Simulation summary

formula	symmetry	functional	result
cubic H6 K2 Mg1 Zn1	Fm-3m	B3LYP	computed band-gap energy 2.0 eV
monoclinic Nb1 Se8 Te3	C2/m	r²SCAN+D3(BJ)	average distance d_avg from Te to the 4 nearest atoms 2.802 Å; average distance d_avg from Nb to the 4 nearest atoms 2.604 Å